First-principles data

GaIn4P5 (I-4), -4.5% strain along the [100] axis, no transverse cell relaxation by DFT-PBEsol -> energy relative to the unstrained cell 17.50 meV/atom, uniaxial stress, positive in tension -5.248 GPa
Ba3Cl2IP3Sr3 (Cm), -1.2% isotropic strain within the (001) plane by PET-OMat-S (machine-learned potential) -> energy relative to the unstrained cell 1.912 meV/atom, mean in-plane stress, positive in tension -0.713 GPa
GeSi3 (Pmmn), -1.5% isotropic strain within the (001) plane by GFN1-xTB (tight binding) -> energy relative to the unstrained cell 4.042 meV/atom, mean in-plane stress, positive in tension -1.935 GPa
AgCu8 (I4/mmm), +2.4% biaxial strain in the (001) plane, other dimensions held by DFT-r2SCAN -> energy relative to the unstrained cell 12.89 meV/atom, mean in-plane stress, positive in tension 6.746 GPa
Sb2O5 (diantimony pentoxide) (Fdd2), +1% isotropic strain within the (001) plane by PET-OMAD-S (machine-learned potential) -> energy relative to the unstrained cell 0.780 meV/atom, mean in-plane stress, positive in tension 0.856 GPa
B2 MnPd (Pm-3m), -1% biaxial strain in the (110) plane by PET-OMat-S (machine-learned potential) (remark: not the ground state) -> energy relative to the unstrained cell 2.070 meV/atom, mean in-plane stress, positive in tension -2.223 GPa
ZrMo2O8 (zirconium molybdate) (C2/m), +2.25% shear, axes [100] and [010] by r2SCAN+rVV10 -> energy relative to the unstrained cell 0.979 meV/atom, shear stress 0.966 GPa
AlIn2N3 (P3m1), uniaxial strain ∥ [0001]: -1% by SevenNet-0+D3(BJ) (machine-learned potential) -> energy relative to the unstrained cell 1.140 meV/atom, uniaxial stress, positive in tension -2.617 GPa
2H-tin(IV) sulfide (P-3m1), +2.4% shear, axes [0001] and [11-20] by PBEsol+D3 -> energy relative to the unstrained cell 0.662 meV/atom, shear stress 0.428 GPa
Bi2GeSeTe3 (R3m), +2.4% isotropic strain within the (11-20) plane by rVV10 -> energy relative to the unstrained cell 7.189 meV/atom, mean in-plane stress, positive in tension 1.389 GPa
PbSi2CGe2 (P3m1), +3% biaxial strain in the (11-20) plane by DFT-HSE06 -> energy relative to the unstrained cell 21.65 meV/atom, mean in-plane stress, positive in tension 5.391 GPa
Al2B3N5 (Imm2), +1% isotropic strain within the (001) plane by DFT-PBEsol -> energy relative to the unstrained cell 2.301 meV/atom, mean in-plane stress, positive in tension 5.048 GPa
BaCu2S2 (I4_1/amd), -3% (001) biaxial strain, out-of-plane dimension fixed by PET-OMAD-S (machine-learned potential) -> energy relative to the unstrained cell 12.08 meV/atom, mean in-plane stress, positive in tension -2.887 GPa
Cl6InScTl2 (R3), uniaxial strain ∥ [1-100]: +3% by MACE-MPA-0 (machine-learned potential) -> energy relative to the unstrained cell 1.090 meV/atom, uniaxial stress, positive in tension 0.337 GPa
CsKNa2Te2 (P4mm), +2.4% isotropic strain within the (110) plane by DFT-PBEsol -> energy relative to the unstrained cell 4.032 meV/atom, mean in-plane stress, positive in tension 0.692 GPa
BaNiF6 (barium hexafluoronickelate(IV)) (R-3m), +2% strain along the [1-100] axis, no transverse cell relaxation by optB88-vdW -> energy relative to the unstrained cell 1.375 meV/atom, uniaxial stress, positive in tension 1.657 GPa